According to DFT-PBEsol, a sheet of GaIn3S4 (remark: doubtful) has a min. Ga–1NN distance of 2.352 angstrom.
According to PET-MAD-S 1.6 (machine-learned potential), SbB2P3 in P3m1 has a cell volume per atom of 16.0 Å3/atom.